Task: estimate the rev-vdW-DF2 result for CH4 adsorbed on the Mo(111) surface (remark: this method missed its lab check on binding energies).
Answer: Gibbs free energy change on adsorption (harmonic) at 200 °C and 10 Pa 0.66 eV, Gibbs free energy change on adsorption (harmonic) at 300 °C and 10 Pa 0.82 eV and Gibbs free energy change on adsorption (harmonic) at 400 °C and 10 Pa 0.98 eV